First-principles data

Compound  Space group  System  expt.  Theory  Remark  Result
LaPtSi₂  Cmcm, No. 63  -  -  BLYP  -  density of electronic states g(E) within roughly 0.4 eV on either side of the Fermi level 0.371 states/eV per atom
chalcopyrite AgAlS₂  -  neutral missing aluminum atom, supercell size: 40 atoms  undoped AgAlS2 (chalcopyrite, I-42d): band gap = 3.13 eV  HSE06  doubtful  calculated largest energy gap near the Fermi level 2.402 eV; total spin magnetic moment of the cell 3 μ_B; maximum atom-resolved spin moment 0.335 μ_B